Calculated properties

Formula & System & Functional & Remark & 29Si isotropic hyperfine interaction at the main spin-bearing atom, charge state 0 [MHz] \\
\hline
interstitial H near the Al$_{2}$O$_{3}$/Si(001) interface & 0.8 Å into the amorphous Al2O3 from interface 2, the lower (001) face of Si against Al2O3, bonded to 1 O at charge +1, bonded to 1 Si at charge -1 & HSE06 & one site in one model; the defect moves or rebonds away from this site; this method missed its lab check & -398.5 \\